First-principles data

| Formula | Case | Functional | Remark | ΔEB(In 3d) with respect to the pristine-film In average [eV] |
|---|---|---|---|---|
| In-Ga-Zn oxide (amorphous, 2:3:1 metal atomic ratio) | In atom (with a share of the trapped electrons; neighbours O at 2.09, 2.13, 2.15 and 2.62 Å; nearest metal In at 2.88 Å; 3.48 Å from the defect) at interstitial H (charge -1; as a hydroxyl; nearest metals Ga at 2.5 Å, In at 2.6 Å, In at 2.7 Å, In at 3.0 Å and In at 3.2 Å) | HSE06 ΔSCF on r2SCAN geometries | not checked against measurements; a learned potential made the glass; it may ionize in a larger cell; metals trap two of the electrons, and in HSE06 such forms are almost never as stable as charge +1; without the cell's charged background, about 0.2 eV higher per unit of positive charge | -0.62 |
| indium gallium oxide (amorphous, 2 In per 1 Ga) | In atom (with a share of the trapped electrons; neighbours O at 2.16, 2.18, 2.18 and 2.21 Å; nearest metal In at 2.83 Å; 2.98 Å from the defect) at interstitial H (charge -1; as a hydroxyl; nearest metals In at 2.8 Å, In at 2.9 Å, Ga at 2.9 Å, In at 3.0 Å and In at 3.1 Å) | r2SCAN ΔSCF | not checked against measurements; a learned potential made the glass; metals trap two of the electrons, and in HSE06 such forms are almost never as stable as charge +1; includes a lasting rearrangement of the glass; without the cell's charged background, about 0.2 eV higher per unit of positive charge | -0.16 |